First-principles data

Calculations on RbLuF4 (space group Cmcm) with r²SCAN yield a ΔE_f of -3.90 eV/atom. With r²SCAN+rVV10, we obtain for BaSnW2O8 (space group P21) a ΔE_f of -2.45 eV/atom. With AMSET without the carriers' screening of phonons (r²SCAN's bands fitted to HSE06's, with spin-orbit coupling), we obtain for sulvanite-type Cu3VTe4 (temperature: 600, bands: hse06, carriers: electrons, doping: 19) a Seebeck coefficient calculated with AMSET at 600 K and an electron concentration of 10¹⁹ cm⁻³ of -531 μV K⁻¹, a peak n-type thermoelectric power factor S²σ at 600 K from AMSET of 50.7 μW/(cm K²), a (S²σ)_max along the best-performing axis (n-type, T = 600 K, AMSET) of 50.7 μW/(cm K²), a thermoelectric power factor (PF) anisotropy ratio, best/worst axis, with electron doping optimised for the best axis (AMSET, T = 600 K) of 1.0 and a maximum figure of merit zT under electron doping at 600 K using an assumed lattice thermal conductivity of 1.49. With HSE, we obtain for SrCoN (space group P4/mmm) (temperature: 300) (remark: without scattering by spins) a largest principal value of the lattice thermal conductivity tensor at room temperature (HSE06, phonon BTE) of 71.84 W/(m K), an average isotopically pure lattice thermal conductivity at room temperature (BTE, HSE06) of 31.81 W/(m K), a 300 K lattice thermal conductivity (LTC) along a from the Peierls–Boltzmann equation using HSE06 of 11.35 W/(m K), a κ_L along b at room temperature (BTE, HSE06) of 11.35 W/(m K) and a lattice part of the thermal conductivity parallel to c at room temperature (Boltzmann transport theory, HSE06 hybrid DFT) of 71.84 W/(m K). With r²SCAN+rVV10, harmonic, we obtain for Cu2HgSnTe3S (space group Cm) a DFT (r2SCAN) frequency of the lowest-lying period-doubling lattice mode (imaginary taken as negative) of 24 1/cm, a r2SCAN wavenumber of the highest optical mode at Γ excluding the non-analytical term of 296 1/cm, a lowest zone-centre optical mode frequency calculated with r2SCAN (negative if imaginary) of 34 1/cm, a ⟨ω_ph⟩ (r2SCAN) of 127 1/cm, a zero-point energy (ZPE) calculated with r2SCAN of 23.6 meV/atom and a high-to-low edge ratio of the lowest-lying vibrational band gap at the r2SCAN level (1 if no gap opens) of 1.06. Calculations on MgSiF6 (space group R-3) with r²SCAN yield a shear modulus of 45 GPa and a modulus of elasticity of 92 GPa. With isotropic Eliashberg theory in r²SCAN, we obtain for CsNb6S8 (space group P-6) a r2SCAN superconducting transition temperature from isotropic Eliashberg theory of 0.9 K. With r²SCAN, intrinsic part, bands filled at 300 K, we obtain for LaBi6Se2 (space group P-3m1) an unconventional spin Hall conductivity (r²SCAN, spin polarisation along the spin flow) of 128 ħ/e S/cm and an intrinsic spin Hall conductivity calculated with r²SCAN of 230 ħ/e S/cm. Calculations on TiVO4 (space group Cm) with r²SCAN+U yield an average volume per atom of 11.3 Å3/atom. With r²SCAN, we obtain for ScTi2N3 (space group Immm) a minimum over directions of the phonon-limited resistivity ρ at room temperature (r2SCAN, with SOC correction if any) of 17.10 μΩ cm. Calculations on Co4AlB4 (space group Immm) with r²SCAN yield a bulk modulus K of 251 GPa. Calculations on Ti4GaN2 (space group Cmcm) with r²SCAN yield a calculated density of 5.56 g/cm³, a decomposition energy ΔE_d (compound minus competing phases) of 31 meV/atom, a cohesive energy E_c of 5.83 eV/atom and a DOS at E_F of 0.43 per eV per atom.